Relaxed structures from a DFT study of the etch step (*O)3Si(OH) + HF(g) + NH3(g) → (*O)2SiF(OH) + *OH + NH3(g) (HF breaking the Si-O back bond, with NH3 as the proton's relay) on amorphous SiO2 with 1.4 free OH per nm²

They can include metastable forms, forms that only their symmetry keeps from distorting, and reference structures, such as a clean host or a free molecule. Many lattices were held, and may come from another functional. Learned potentials proposed many of the starting structures, and made any amorphous part.

A slab (1 F, 12 H, 1 N, 58 O and 29 Si atoms), relaxed in r2SCAN+rVV10 with the first 34 atoms held:
101
Lattice="12.0481 0 0 -0.1842 12.0409 0 0 0 27.5" pbc="T T F"
H 6.495 8.504 6
H 1.397 2.37 6.221
H 5.891 4.253 6.189
H 11.44 11.547 6.235
O 0.269 11.591 6.618
O 0.771 2.226 6.933
O 8.161 3.645 7.092
H 10.633 4.226 7.212
Si 6.606 3.958 7.436
Si 6.571 8.685 7.449
Si 0.771 0.764 7.654
O 7.192 10.182 7.743
H 2.94 4.14 7.884
Si 9.444 3.98 8.027
O 5.941 2.668 8.148
O 7.549 7.546 8.092
O 5.076 8.57 8.086
O 2.237 0.405 8.21
O 6.488 5.182 8.481
O 9.145 0.083 8.704
O 11.695 0.874 8.784
O 9.067 5.368 8.81
O 3.884 10.753 8.875
O 9.703 2.679 8.951
Si 7.654 6.183 8.968
Si 7.948 10.878 9
Si 3.326 0.06 9.347
Si 10.2 1.178 9.301
Si 4.285 9.267 9.312
O 8.806 9.659 9.647
O 2.968 8.441 9.835
O 6.863 11.426 10.101
O 5.329 9.28 10.562
O 2.308 11.819 10.685
Si 2.978 4.293 9.355
O 3.082 5.886 9.523
Si 5.341 2.506 9.635
O 4.488 1.14 9.651
O 4.331 3.695 10.012
O 1.741 3.644 10.202
O 7.395 6.399 10.555
Si 2.85 7.04 10.599
O 6.59 2.657 10.651
O 10.465 1.077 10.869
O 1.386 6.793 11.248
Si 9.11 9.529 11.28
O 9.171 3.249 11.544
O 4.081 7.123 11.679
O 10.524 10.169 11.73
Si 7.07 11.625 11.682
O 8.115 0.941 11.846
Si 7.737 2.519 11.758
Si 1.368 3.327 11.764
O 9.011 7.996 11.787
Si 10.457 2.296 11.925
O 11.81 3.16 11.882
Si 7.739 7.007 12.016
Si 5.047 8.427 11.954
O 7.948 10.335 12.085
Si 2.029 0.298 12.163
O 2.102 1.941 12.227
O 6.439 7.85 12.52
O 0.31 11.923 12.493
O 5.791 11.929 12.642
O 1.79 4.643 12.665
Si 1.178 6.177 12.742
O 4.314 9.392 13.009
Si 11.342 10.761 13.012
O 8.061 5.886 13.147
O 7.218 2.97 13.197
O 10.204 1.587 13.333
O 11.723 6.125 13.334
O 2.825 11.641 13.255
H 4.257 5.942 13.62
O 1.938 7.32 13.644
O 0.238 9.565 13.554
Si 3.607 10.438 14.027
Si 9.341 0.513 14.238
O 10.266 11.324 14.152
Si 6.264 0.077 14.279
H 4.695 4.507 14.273
O 7.698 11.714 14.31
Si 1.201 8.575 14.417
N 4.478 5.474 14.495
Si 7.555 2.633 14.758
Si 8.301 5.677 14.754
H 5.32 5.909 14.872
O 2.477 9.552 14.867
O 4.855 11.173 14.864
O 6.26 1.577 14.989
Si 11.44 6.314 14.961
O 9.822 6.12 15.13
O 8.829 1.73 15.26
O 7.851 4.162 15.278
H 3.409 5.566 15.411
O 0.092 7.782 15.355
O 7.254 6.701 15.47
O 0.072 5.16 15.836
H 1.033 5.267 16.022
F 2.635 5.65 16.119
H 7.367 6.887 16.405

A slab (1 F, 12 H, 1 N, 58 O and 29 Si atoms), relaxed in r2SCAN+rVV10 with the first 34 atoms held:
101
Lattice="12.0481 0 0 -0.1842 12.0409 0 0 0 27.5" pbc="T T F"
H 6.495 8.504 6
H 1.397 2.37 6.221
H 5.891 4.253 6.189
H 11.44 11.547 6.235
O 0.269 11.591 6.618
O 0.771 2.226 6.933
O 8.161 3.645 7.092
H 10.633 4.226 7.212
Si 6.606 3.958 7.436
Si 6.571 8.685 7.449
Si 0.771 0.764 7.654
O 7.192 10.182 7.743
H 2.94 4.14 7.884
Si 9.444 3.98 8.027
O 5.941 2.668 8.148
O 7.549 7.546 8.092
O 5.076 8.57 8.086
O 2.237 0.405 8.21
O 6.488 5.182 8.481
O 9.145 0.083 8.704
O 11.695 0.874 8.784
O 9.067 5.368 8.81
O 3.884 10.753 8.875
O 9.703 2.679 8.951
Si 7.654 6.183 8.968
Si 7.948 10.878 9
Si 3.326 0.06 9.347
Si 10.2 1.178 9.301
Si 4.285 9.267 9.312
O 8.806 9.659 9.647
O 2.968 8.441 9.835
O 6.863 11.426 10.101
O 5.329 9.28 10.562
O 2.308 11.819 10.685
Si 2.978 4.293 9.355
O 3.082 5.886 9.524
Si 5.342 2.505 9.635
O 4.488 1.14 9.651
O 4.333 3.695 10.01
O 1.743 3.644 10.204
O 6.592 2.655 10.649
O 7.394 6.399 10.554
Si 2.85 7.041 10.601
O 10.466 1.078 10.869
O 1.386 6.793 11.25
Si 9.11 9.528 11.28
O 9.173 3.249 11.543
O 4.08 7.124 11.681
O 10.524 10.168 11.73
Si 7.071 11.625 11.683
O 8.116 0.94 11.847
Si 7.738 2.518 11.757
Si 1.37 3.327 11.766
O 9.011 7.995 11.787
Si 10.459 2.297 11.924
O 11.812 3.16 11.88
Si 7.738 7.006 12.016
Si 5.047 8.427 11.953
O 7.948 10.334 12.085
Si 2.029 0.298 12.163
O 2.104 1.941 12.228
O 6.439 7.85 12.521
O 0.309 11.924 12.492
O 5.791 11.93 12.642
O 1.791 4.643 12.668
Si 1.177 6.177 12.744
O 4.316 9.391 13.011
Si 11.342 10.762 13.012
O 8.058 5.883 13.146
O 7.219 2.97 13.195
O 10.206 1.588 13.333
O 11.722 6.125 13.335
O 2.825 11.64 13.255
O 1.938 7.318 13.647
O 0.24 9.566 13.553
H 4.234 6.025 13.711
Si 3.607 10.438 14.028
O 10.264 11.324 14.15
Si 9.34 0.515 14.236
Si 6.262 0.079 14.278
H 4.639 4.568 14.341
O 7.697 11.714 14.31
Si 1.201 8.575 14.418
N 4.451 5.538 14.577
Si 7.553 2.635 14.756
Si 8.301 5.677 14.753
O 2.478 9.552 14.868
O 4.854 11.175 14.864
O 6.258 1.579 14.988
H 5.308 5.944 14.955
Si 11.439 6.316 14.962
O 9.821 6.122 15.13
O 8.827 1.733 15.257
O 7.847 4.164 15.276
O 0.088 7.786 15.355
H 3.387 5.648 15.487
O 7.26 6.702 15.478
O 0.073 5.165 15.839
H 1.026 5.3 16.052
F 2.603 5.747 16.186
H 7.445 6.97 16.381

A slab (1 F, 12 H, 1 N, 58 O and 29 Si atoms), relaxed in r2SCAN+rVV10 with the first 34 atoms held:
101
Lattice="12.0481 0 0 -0.1842 12.0409 0 0 0 27.5" pbc="T T F"
H 6.495 8.504 6
H 1.397 2.37 6.221
H 5.891 4.253 6.189
H 11.44 11.547 6.235
O 0.269 11.591 6.618
O 0.771 2.226 6.933
O 8.161 3.645 7.092
H 10.633 4.226 7.212
Si 6.606 3.958 7.436
Si 6.571 8.685 7.449
Si 0.771 0.764 7.654
O 7.192 10.182 7.743
H 2.94 4.14 7.884
Si 9.444 3.98 8.027
O 5.941 2.668 8.148
O 7.549 7.546 8.092
O 5.076 8.57 8.086
O 2.237 0.405 8.21
O 6.488 5.182 8.481
O 9.145 0.083 8.704
O 11.695 0.874 8.784
O 9.067 5.368 8.81
O 3.884 10.753 8.875
O 9.703 2.679 8.951
Si 7.654 6.183 8.968
Si 7.948 10.878 9
Si 3.326 0.06 9.347
Si 10.2 1.178 9.301
Si 4.285 9.267 9.312
O 8.806 9.659 9.647
O 2.968 8.441 9.835
O 6.863 11.426 10.101
O 5.329 9.28 10.562
O 2.308 11.819 10.685
Si 2.977 4.291 9.354
O 3.087 5.884 9.513
Si 5.339 2.504 9.633
O 4.489 1.137 9.651
O 4.329 3.69 10.013
O 1.737 3.646 10.199
O 6.592 2.644 10.643
O 7.395 6.401 10.555
Si 2.87 7.037 10.594
O 10.455 1.075 10.871
O 1.404 6.798 11.244
Si 9.111 9.528 11.278
O 9.164 3.247 11.545
O 4.099 7.117 11.665
O 10.524 10.172 11.726
Si 7.067 11.62 11.682
Si 7.731 2.517 11.757
Si 1.36 3.321 11.761
O 9.017 7.997 11.786
O 8.107 0.937 11.866
Si 10.454 2.298 11.925
O 11.804 3.163 11.86
Si 7.744 7.005 12.017
Si 5.051 8.417 11.954
O 7.951 10.336 12.088
Si 2.025 0.298 12.161
O 2.113 1.94 12.211
O 6.455 7.867 12.526
O 0.308 11.92 12.492
O 5.784 11.917 12.641
O 1.802 4.639 12.655
Si 1.194 6.174 12.728
O 4.313 9.386 13.01
Si 11.333 10.767 13.013
O 7.194 2.974 13.186
O 8.078 5.897 13.152
O 10.197 1.596 13.335
O 11.723 6.121 13.284
O 2.821 11.644 13.259
O 0.216 9.562 13.566
O 1.934 7.306 13.66
Si 3.596 10.427 14.02
O 10.245 11.327 14.143
Si 9.327 0.524 14.23
H 3.482 3.733 14.18
Si 6.253 0.07 14.274
O 7.683 11.71 14.326
Si 1.184 8.565 14.413
Si 7.525 2.65 14.746
F 0.822 2.768 14.849
Si 8.287 5.681 14.771
H 1.853 2.919 14.949
Si 11.448 6.29 14.911
O 2.462 9.545 14.863
O 4.841 11.17 14.865
O 6.224 1.58 14.977
N 3.236 3.259 15.044
O 9.836 6.098 15.104
O 8.796 1.742 15.245
H 3.893 2.494 15.176
O 7.818 4.171 15.276
O 0.075 7.755 15.347
H 0.261 4.256 15.446
O 7.287 6.636 15.616
H 7.428 7.584 15.569
O 0.224 5.191 15.745
H 3.374 3.923 15.801

A slab (1 F, 12 H, 1 N, 58 O and 29 Si atoms), relaxed in r2SCAN+rVV10 with the first 34 atoms held:
101
Lattice="12.0481 0 0 -0.1842 12.0409 0 0 0 27.5" pbc="T T F"
H 6.495 8.504 6
H 1.397 2.37 6.221
H 5.891 4.253 6.189
H 11.44 11.547 6.235
O 0.269 11.591 6.618
O 0.771 2.226 6.933
O 8.161 3.645 7.092
H 10.633 4.226 7.212
Si 6.606 3.958 7.436
Si 6.571 8.685 7.449
Si 0.771 0.764 7.654
O 7.192 10.182 7.743
H 2.94 4.14 7.884
Si 9.444 3.98 8.027
O 5.941 2.668 8.148
O 7.549 7.546 8.092
O 5.076 8.57 8.086
O 2.237 0.405 8.21
O 6.488 5.182 8.481
O 9.145 0.083 8.704
O 11.695 0.874 8.784
O 9.067 5.368 8.81
O 3.884 10.753 8.875
O 9.703 2.679 8.951
Si 7.654 6.183 8.968
Si 7.948 10.878 9
Si 3.326 0.06 9.347
Si 10.2 1.178 9.301
Si 4.285 9.267 9.312
O 8.806 9.659 9.647
O 2.968 8.441 9.835
O 6.863 11.426 10.101
O 5.329 9.28 10.562
O 2.308 11.819 10.685
Si 2.983 4.292 9.355
O 3.066 5.886 9.525
Si 5.343 2.505 9.634
O 4.484 1.143 9.651
O 4.342 3.702 10.009
O 1.751 3.63 10.2
O 6.603 2.633 10.638
O 7.391 6.406 10.553
Si 2.863 7.041 10.607
O 10.459 1.075 10.87
O 1.412 6.803 11.29
Si 9.109 9.525 11.278
O 9.175 3.244 11.546
O 4.097 7.121 11.67
O 10.524 10.167 11.722
Si 7.069 11.621 11.683
Si 7.739 2.516 11.756
Si 1.381 3.319 11.763
O 9.014 7.994 11.788
O 8.116 0.935 11.877
Si 10.466 2.298 11.923
O 11.82 3.158 11.871
Si 7.733 7.011 12.015
Si 5.047 8.423 11.955
O 7.953 10.335 12.087
Si 2.028 0.294 12.161
O 2.104 1.932 12.229
O 6.448 7.871 12.527
O 0.307 11.923 12.49
O 5.787 11.918 12.641
O 1.816 4.623 12.667
Si 1.226 6.154 12.772
O 4.308 9.385 13.014
Si 11.335 10.766 13.004
O 8.038 5.887 13.146
O 7.205 2.986 13.18
O 10.225 1.59 13.335
O 2.817 11.636 13.257
O 11.765 6.073 13.356
O 0.232 9.566 13.546
O 1.945 7.3 13.706
Si 3.602 10.435 14.025
O 10.25 11.324 14.142
Si 9.325 0.526 14.218
Si 6.255 0.078 14.277
O 7.689 11.711 14.324
Si 1.19 8.579 14.414
Si 7.523 2.654 14.74
Si 8.282 5.694 14.757
Si 11.427 6.314 14.948
O 2.464 9.558 14.873
O 4.847 11.172 14.866
O 6.244 1.581 14.977
O 9.804 6.167 15.086
O 8.808 1.756 15.227
O 7.808 4.185 15.271
O 0.048 7.805 15.347
H 6.454 6.676 15.623
O 7.41 6.771 15.617
O 0.101 5.171 15.818
H 11.951 5.286 16.768
H 10.194 8.655 16.768
H 8.801 7.81 16.964
N 9.652 8.113 17.435
H 10.47 6.97 17.843
F 11.075 6.171 18.071
H 9.394 8.726 18.2

A slab (1 F, 9 H, 58 O and 29 Si atoms), relaxed in r2SCAN+rVV10 with the first 34 atoms held:
97
Lattice="12.0481 0 0 -0.1842 12.0409 0 0 0 27.5" pbc="T T F"
H 6.495 8.504 6
H 1.397 2.37 6.221
H 5.891 4.253 6.189
H 11.44 11.547 6.235
O 0.269 11.591 6.618
O 0.771 2.226 6.933
O 8.161 3.645 7.092
H 10.633 4.226 7.212
Si 6.606 3.958 7.436
Si 6.571 8.685 7.449
Si 0.771 0.764 7.654
O 7.192 10.182 7.743
H 2.94 4.14 7.884
Si 9.444 3.98 8.027
O 5.941 2.668 8.148
O 7.549 7.546 8.092
O 5.076 8.57 8.086
O 2.237 0.405 8.21
O 6.488 5.182 8.481
O 9.145 0.083 8.704
O 11.695 0.874 8.784
O 9.067 5.368 8.81
O 3.884 10.753 8.875
O 9.703 2.679 8.951
Si 7.654 6.183 8.968
Si 7.948 10.878 9
Si 3.326 0.06 9.347
Si 10.2 1.178 9.301
Si 4.285 9.267 9.312
O 8.806 9.659 9.647
O 2.968 8.441 9.835
O 6.863 11.426 10.101
O 5.329 9.28 10.562
O 2.308 11.819 10.685
Si 2.953 4.302 9.367
O 4.473 1.151 9.648
Si 5.326 2.514 9.627
O 2.981 5.891 9.58
O 4.325 3.714 9.998
O 1.728 3.645 10.225
O 7.333 6.418 10.535
O 6.581 2.623 10.633
Si 2.84 7.066 10.652
O 10.472 1.096 10.875
Si 9.118 9.483 11.292
O 1.417 6.924 11.411
O 9.131 3.25 11.54
Si 7.714 2.491 11.748
O 4.096 7.122 11.689
Si 7.09 11.6 11.676
Si 1.326 3.362 11.786
O 8.974 7.944 11.789
O 10.539 10.074 11.821
O 8.129 0.919 11.854
Si 10.433 2.325 11.926
O 11.765 3.215 11.876
Si 5.04 8.432 11.942
Si 7.66 6.994 12.008
O 7.973 10.321 12.085
Si 2.03 0.307 12.163
O 2.013 1.948 12.237
O 6.438 7.923 12.538
O 0.36 11.804 12.544
O 5.805 11.88 12.627
O 1.731 4.677 12.704
Si 1.111 6.208 12.84
O 4.275 9.434 12.922
O 7.808 5.817 13.106
Si 11.328 10.719 13.105
O 7.157 2.909 13.174
O 11.584 6.046 13.186
O 2.918 11.757 13.233
O 10.214 1.626 13.348
O 0.139 9.537 13.831
O 1.701 7.29 13.933
Si 3.682 10.516 13.951
Si 9.316 0.57 14.232
O 10.248 11.376 14.186
Si 6.28 0.015 14.257
O 7.712 11.707 14.313
Si 10.865 6.053 14.648
Si 1.307 8.725 14.622
O 9.626 5.035 14.714
Si 8.037 5.395 14.681
Si 7.347 2.575 14.752
F 10.25 7.523 14.815
O 2.596 9.69 14.826
O 4.928 11.093 14.858
O 6.135 1.48 14.97
O 8.717 1.791 15.213
O 7.28 4.087 15.324
H 7.886 7.482 15.448
O 7.579 6.596 15.659
O 11.883 5.714 15.842
O 0.778 8.298 16.107
H 0.351 6.471 16.165
H 0.191 8.903 16.568
